## Al$_{2}$MgS$_{2}$Se$_{2}$ [R-3m], substitutional I impurity at the Se site, under -2.4% of biaxial strain in the (0001) plane (on the ordered crystal's own axes), 12.5% I
r2SCAN+D3(BJ) results
total magnetic moment per cell: 1 μB
maximum spin magnetic moment on a single atom: 0.053 μB

## CsO$_{2}$ [I4/mmm], neutral O vacancy defect, under -2% of biaxial strain in the (001) plane, 24-atom cell
DFT (PBEsol) results
average displacement of first-nearest-neighbor atoms away from the defect site: -0.634 Å
largest atomic shift in the host crystal: 0.634 Å

## WTaSi$_{4}$, film, in (010) orientation,, about 8 Å thick ({001} on the underlying tetragonal axes), with Al for the outermost Si
DFT-LDA results
remark: doubtful
density of states within about 0.2 eV of the Fermi energy: 0.509 states/eV per atom

## NbWTi2Si4 [Pmm2, #25]
LAK results
density of states within about 0.4 eV of the Fermi energy: 0.432 states/eV per atom